DFT results

PBEsol run on MnRh2Lu in Fm-3m (remark: without LO-TO splitting) finished: highest optical phonon frequency at Γ = 186 cm^-1
PBEsol run on MgH₂TeO₅ in #15 (remark: without LO-TO splitting) finished: highest optical phonon frequency at Γ = 3094 cm^-1